First-principles data

formula; symmetry; system; theory; remark; result; lab value
K2Mg2SbBi; #99; -; HSE06@PBE; -; computed band gap E_g 1.35 eV; -
Sn4GeSeTe4; #160; -; MACE-MPA-0 (machine-learned potential); -; mean atomic volume 31.3 Å³/atom; -
GaB4P5; #8; +2.4% [001]/[010] shear strain; GGA-PBE; -; computed minimum direct band gap 0.637 eV; -
1T-hafnium disulfide; #164; (0001) in-plane biaxial strain of -0.5%; LDA; -; "strain-induced change in total energy 0.734 meV/atom; mean in-plane normal stress in the tension-positive convention -0.910 GPa"; -
Ga5AlP6; #8; -; GGA-PBEsol; -; "min. Ga–1NN distance 2.354 Å; maximum first-shell bond length around gallium 2.357 Å"; -
Hf6CN5; #12; -; GGA-PBEsol; -; density of electronic states g(E) within roughly 0.4 eV on either side of the Fermi level 0.258 states/eV per atom; -
MnS2; Pa-3; -; GGA-PBE; -; "density of electronic states g(E) within roughly 0.4 eV on either side of the Fermi level 0.560 states/eV per atom; degree of spin polarisation around E_F -94.25 %; max. atomic spin moment m_s 1.078 μB"; MnS2 (pyrite, Pa-3): ordered moment 5 μB (for Mn)
AgLiTaNbO6; R3; on the lattice of NaLiTaNbO6; GGA-PBE; -; computed minimum direct band gap 2.243 eV; -
WMo2AlN4; #8; (001) in-plane biaxial strain of +1.5%; GGA-PBE; -; "density of electronic states g(E) within roughly 0.2 eV on either side of the Fermi level 0.365 states/eV per atom; strain-induced change in total energy 3.828 meV/atom; mean in-plane normal stress in the tension-positive convention 3.249 GPa"; -
Zr6CN3; #146; +2.25% uniaxial deformation along [0001], cell otherwise fixed; r²SCAN; -; "mean nearest-neighbour distance 2.295 Å; min. C–1NN distance 2.307 Å; maximum first-shell bond length around carbon 2.339 Å"; -
titanium(III) oxychloride; #59; +3% biaxial strain in (001), no Poisson relaxation; LDA; doubtful; strain-induced change in total energy 18.00 meV/atom; -
CeRhAg2In3; P-4m2; -; MACE-MPA-0 (machine-learned potential); -; formation enthalpy -0.22 eV/atom; -